Computed values

HSE06 on r2SCAN geometries run on a-InGaZnO₄ (low density, 4.75 g/cc), In atom (neighbours O at 2.04, 2.10, 2.14, 2.16 and 2.20 Å; nearest metal In at 3.15 Å; 4.57 Å from the defect) at an O vacancy holding two H (charge +1; as H2; the missing O was bonded to 2 In, 1 Ga and 1 Zn; nearest metals Zn at 2.2 Å, Ga at 2.3 Å, In at 2.6 Å, In at 2.6 Å and Ga at 3.2 Å) (remark: a learned potential made the glass; this form is never the stable one in HSE06) finished: Ns↑ − Ns↓ in the atom's PAW sphere = 0.001 electrons, p-orbital spin population in the atom's PAW sphere = 0.001 electrons, on-site d spin population (PAW sphere) = 0.000 electrons